DFT results

compound & space group & system & method & principal component of A(¹⁴N) with the smallest absolute value [MHz] & ¹⁴N principal hyperfine coupling constant (middle by magnitude) [MHz] & largest-magnitude principal value of the ¹⁴N hyperfine tensor [MHz] & core contribution to A$_{iso}$(¹⁴N) [MHz] \\
\hline
wurtzite AlN & P63mc & Mg on Al's site next to Sc on Al's site, charge 0, spin 1/2, about Cs symmetry, nucleus: N with 2 Al at 1.84 Å, 1 Mg at 1.99 Å and 1 Sc at 2.05 Å, 3.22 Å from the atom with the most spin & HSE06 & -0.84 & -0.91 & 11.3 & -3.99 \\
alpha-GaN & - & B–F defect pair (B$_{Ga}$–F$_{i}$), charge 0, spin 1/2, about Cs symmetry, nucleus: N with 3 Ga at 1.90 to 1.92 Å and 1 F at 2.00 Å, with the most spin & HSE06 & -5.27 & -5.30 & 117 & -41.7 \\